DFT results

Q: What does SevenNet-l3i5 (machine-learned potential) give for ZrSc2Hg (space group P4/mmm)?
A: The elastic stiffness constant C44 is 26.84 GPa, the Poisson's ratio (Voigt–Reuss–Hill average) is 0.355, the longitudinal acoustic velocity (polycrystalline average) is 3.400 km/s, the polycrystalline transverse sound velocity is 1.610 km/s and the Debye temperature ΘD from the average sound velocity is 188.8 K.

Task: estimate the DFT-r2SCAN result for SnRh4Sc2Ge (space group P4/nmm).
Answer: elastic stiffness constant C44 84.79 GPa, Poisson's ratio (Voigt–Reuss–Hill average) 0.313, longitudinal acoustic velocity (polycrystalline average) 5.504 km/s, polycrystalline transverse sound velocity 2.873 km/s and Debye temperature ΘD from the average sound velocity 382.9 K

Task: estimate the PET-OMat-S (machine-learned potential) result for AuPd2Fe (space group R-3m).
Answer: elastic stiffness constant C44 41.29 GPa, Poisson's ratio (Voigt–Reuss–Hill average) 0.365, longitudinal acoustic velocity (polycrystalline average) 4.066 km/s, polycrystalline transverse sound velocity 1.876 km/s and Debye temperature ΘD from the average sound velocity 253.3 K

Task: estimate the PET-MAD-S 1.6 (machine-learned potential) result for HfAg2BeS4 (space group I-42m).
Answer: elastic stiffness constant C44 11.40 GPa, Poisson's ratio (Voigt–Reuss–Hill average) 0.404, longitudinal acoustic velocity (polycrystalline average) 4.019 km/s, polycrystalline transverse sound velocity 1.617 km/s and Debye temperature ΘD from the average sound velocity 197.1 K

Task: estimate the PET-OMAD-S (machine-learned potential) result for NiLiO6I (space group P312).
Answer: elastic stiffness constant C44 7.36 GPa and Poisson's ratio (Voigt–Reuss–Hill average) 0.321

Q: What does MACE-MPA-0 (machine-learned potential) give for CaCdO2 (space group P4/mmm)?
A: The elastic stiffness constant C44 is 54.14 GPa, the Poisson's ratio (Voigt–Reuss–Hill average) is 0.273, the longitudinal acoustic velocity (polycrystalline average) is 5.689 km/s, the polycrystalline transverse sound velocity is 3.181 km/s and the Debye temperature ΘD from the average sound velocity is 439.4 K.

Task: estimate the DFT (LDA) result for ordered Mg0.5Cd0.5S (space group P4/mmm).
Answer: elastic stiffness constant C44 43.05 GPa, Poisson's ratio (Voigt–Reuss–Hill average) 0.274, longitudinal acoustic velocity (polycrystalline average) 5.737 km/s, polycrystalline transverse sound velocity 3.200 km/s and Debye temperature ΘD from the average sound velocity 403.6 K

Q: What does PET-MAD-S 1.6 (machine-learned potential) give for Al4Mo (space group I4/m) (remark: doubtful: the cell is unstable against strain in DFT)?
A: The elastic stiffness constant C44 is 104.4 GPa, the Poisson's ratio (Voigt–Reuss–Hill average) is 0.202, the longitudinal acoustic velocity (polycrystalline average) is 7.287 km/s, the polycrystalline transverse sound velocity is 4.455 km/s and the Debye temperature ΘD from the average sound velocity is 593.9 K.

Q: What does SevenNet-l3i5 (machine-learned potential) give for NiCo2Mo (space group I-4m2)?
A: The elastic stiffness constant C44 is 149.3 GPa, the Poisson's ratio (Voigt–Reuss–Hill average) is 0.345, the longitudinal acoustic velocity (polycrystalline average) is 6.453 km/s, the polycrystalline transverse sound velocity is 3.136 km/s and the Debye temperature ΘD from the average sound velocity is 461.1 K.

Q: What does PET-MAD-S 1.6+D3(BJ) (machine-learned potential) give for BaCsTeF (space group P4/nmm)?
A: The elastic stiffness constant C44 is 12.63 GPa, the Poisson's ratio (Voigt–Reuss–Hill average) is 0.280, the longitudinal acoustic velocity (polycrystalline average) is 2.930 km/s, the polycrystalline transverse sound velocity is 1.621 km/s and the Debye temperature ΘD from the average sound velocity is 166.3 K.

Task: estimate the PET-OMat-S (machine-learned potential) result for Pb2ZnPtO6 (space group R3).
Answer: elastic stiffness constant C44 7.98 GPa, Poisson's ratio (Voigt–Reuss–Hill average) 0.386, longitudinal acoustic velocity (polycrystalline average) 2.840 km/s, polycrystalline transverse sound velocity 1.224 km/s and Debye temperature ΘD from the average sound velocity 173.1 K

Task: estimate the DFT-HSE06 result for VCa2O4 (space group I4/mmm).
Answer: elastic stiffness constant C44 79.02 GPa, highest spin magnetic moment among all atomic sites 0.831 μ_B, Poisson's ratio (Voigt–Reuss–Hill average) 0.260, longitudinal acoustic velocity (polycrystalline average) 8.329 km/s, polycrystalline transverse sound velocity 4.746 km/s and Debye temperature ΘD from the average sound velocity 685.1 K